DFT results

formula  space group  case  theory  remark  result
amorphous multicomponent oxide with In, Ga and Zn cations in a mole ratio of 2:3:1  -  O atom (bonded to 3 In and 1 Ga; 2.33 Å from the defect) at an O vacancy (charge +2; the missing O was bonded to 4 In; nearest metals In at 2.2 Å, In at 2.4 Å, In at 2.6 Å, Ga at 2.7 Å and In at 2.8 Å)  r²SCAN  not checked against measurements; a learned potential made the glass; without the cell's charged background, about 0.2 eV higher per unit of positive charge; with the core hole its sign may differ  initial-state O 1s binding-energy shift (relative to its element's mean in the defect-free film) 0.26 eV; initial-state O 1s binding-energy shift (relative to the same atom without the defect) 0.37 eV
clean (111) surface of copper  -  I atom (bonded to 3 Cu of the surface; one of 3 alike) of reacted InI3 (split into In (on Cu) and 3 × I (on Cu)), coverage 1.14 per nm²  PBEsol ΔSCF on r2SCAN+rVV10 geometries  not checked against measurements; other products may be lower  core-level I 3d5/2 binding-energy shift (relative to I bonded to In in gaseous InI3, after adding the adsorbate-free surface's work function) -1.95 eV
amorphous multicomponent oxide with In, Ga and Zn cations in a mole ratio of 3:1:2  -  O atom (bonded to 3 In and 1 Zn; 3.89 Å from the defect) at interstitial H (charge -1; as H on metal; nearest metals Zn at 1.7 Å, In at 1.8 Å, In at 2.8 Å, In at 2.8 Å and Ga at 3.4 Å)  r²SCAN  such values missed their lab check; a learned potential made the glass; usually not the lowest form at this charge  quadrupole coupling C_Q of ¹⁷O -2.14 MHz; field-gradient asymmetry η 0.70
amorphous In-Ga-O with In:Ga = 1:5  -  Ga atom (bonded to 4 O; 2.72 Å from the defect) at an O vacancy (charge +2; the missing O was bonded to 2 Ga; nearest metals Ga at 2.7 Å, Ga at 2.7 Å, Ga at 2.9 Å, Ga at 2.9 Å and Ga at 3.4 Å)  HSE06 on r2SCAN geometries  such values missed their lab check; a learned potential made the glass; includes a lasting rearrangement of the glass  quadrupole coupling C_Q of ⁷¹Ga 28.0 MHz
SiO2/GaN (polar faces)  -  Si atom (bonded to 2 O at 1.64 to 1.67 Å, 1 N at 1.79 Å and 1 Ga at 2.48 Å; 1.4 Å from the defect's centre; 1.1 Å into the amorphous SiO2 from the interface at the N face (000-1) of GaN) at an O vacancy (charge 0; 1.7 Å into the amorphous SiO2 from the interface at the N face (000-1) of GaN) in a stack  HSE06 ΔSCF  atoms' shifts narrowly missed their lab check; one small model of the interface; the frozen core made Si's shifts 12% too large in test molecules  core-level Si 2p binding-energy shift (relative to the same atom without the defect) -0.24 eV
amorphous multicomponent oxide with In, Ga and Zn cations in a mole ratio of 4:1:1  -  In atom (bonded to 5 O; to 6 O without the defect; 3.69 Å from the defect) at an O vacancy holding two H (charge +2; as one H on metal and a hydroxyl; the missing O was bonded to 3 In; nearest metals In at 2.1 Å, In at 2.1 Å, In at 2.2 Å, In at 3.0 Å and In at 3.5 Å)  r²SCAN  not checked against measurements; a learned potential made the glass; the structure isn't a minimum in HSE06; without the cell's charged background, about 0.2 eV higher per unit of positive charge; with the core hole its sign may differ  initial-state In 1s binding-energy shift (relative to its element's mean in the defect-free film) 0.33 eV; initial-state In 1s binding-energy shift (relative to the same atom without the defect) 0.01 eV
bare hexagonal La2O3(0001)  -  ordered monolayer of the thiol C4H10S (R-SH → RS* + H*, R = butyl, H* on a surface anion)  optB88-vdW on rev-vdW-DF2 geometries  this kind of calculation missed its lab check; at one density or more, includes a rearrangement of the surface  packing density with the lowest energy per molecule (out of 2.99, 3.74 and 4.99) 3.74 molecules/nm²
corundum (Al2O3)  -  Hf-H pair (Hf_Al–H_i), net spin 1 μB at charge +1 and 0 μB at charge 0  HSE  one charge is never the lowest (negative U); such energies were too low in their lab check  vertical emission energy if radiative (electron capture at charge +1) 3.18 eV; vertical photoionization energy (electron release from charge 0) 6.66 eV; vertical emission energy if radiative (hole capture at charge 0) 1.45 eV; vertical photoionization energy (hole release from charge +1) 4.94 eV
Ru(dmbd)(CO)3 adsorbed on Al/Ru-terminated RuAl(110)  -  dmbd: 2,3-dimethylbutadiene  rev-vdW-DF2  this method missed its lab check on binding energies; some starts fell apart, so it may be short-lived  harmonic free energy of adsorption at 10 Pa (200 °C) -1.50 eV; harmonic free energy of adsorption at 10 Pa (300 °C) -1.16 eV; harmonic free energy of adsorption at 10 Pa (400 °C) -0.83 eV
monoclinic ZrO2  No. 14  C-Ga pair (C_O–Ga_Zr), charge +3, on the O site with 3 Zr at 2.05 to 2.16 Å  r²SCAN  such values missed their lab check  initial-state O 1s binding-energy shift from the perfect crystal (one atom 5.2 Å from the defect's centre) 0.83 eV
AlN(10-10) passivated with one OH group on every outermost Al and one H atom on every outermost N  -  band of the O-H stretch of weakly hydrogen-bonded OH bonded to Al (4 modes per cell) at the reacting site before the step O-H* + MoO2Cl2 → O-MoO2Cl* + HCl, 0.9 nm² cell  r2SCAN+rVV10  -  harmonic wavenumber (intensity-weighted mean) 3752 cm-1; harmonic wavenumber with D in place of H 2732 cm-1
(111) face of bare gold  -  ordered monolayer of the alcohol C4H10O (R-OH → RO* + ½ H2, R = butyl), 3.92 molecules per nm², 2 per cell  r2SCAN+rVV10 on rev-vdW-DF2 geometries  not checked against measurements; without the herringbone reconstruction  reaction energy per molecule (from the uncoated surface and the gas, negative if favourable) 0.53 eV; work function of the uncoated surface 5.30 eV